Simulation summary

formula  space group  theory  result
VNi$_{6}$Zn  P4/mmm  DFT-r2SCAN  Curie temperature 64 K; magnetic transition temperature from mean-field theory (MFT) 70 K; θ$_{CW}$ 70 K; magnon bandwidth 80 meV; spin wave stiffness D 610 meV Å²; exchange stiffness 1.6 pJ/m
LiEu3SiO4Cl3  Pmna  r²SCAN+U  Curie temperature 3.4 K; magnetic transition temperature from mean-field theory (MFT) 5.0 K; θ$_{CW}$ 4.9 K; magnon bandwidth 0.68 meV; spin wave stiffness D 0.95 meV Å²; exchange stiffness 0.04 pJ/m
Sc$_{6}$FeS$_{2}$  P$\bar{6}$2m  DFT-r2SCAN  Curie temperature 287 K; magnetic transition temperature from mean-field theory (MFT) 435 K; θ$_{CW}$ 435 K; magnon bandwidth 244 meV; spin wave stiffness D 676 meV Å²; exchange stiffness 2.8 pJ/m
YZrFe$_{4}$Si$_{4}$  P4/mmm  DFT-r2SCAN  Curie temperature 940 K
TlAg$_{2}$MnCl$_{6}$  P1  DFT-r2SCAN  Curie temperature 70 K; magnetic transition temperature from mean-field theory (MFT) 79 K; θ$_{CW}$ 79 K; magnon bandwidth 13 meV
EuThF$_{6}$  Cmme  r²SCAN+U  Curie temperature 0.28 K; magnetic transition temperature from mean-field theory (MFT) 1.0 K; θ$_{CW}$ 1.0 K; magnon bandwidth 0.15 meV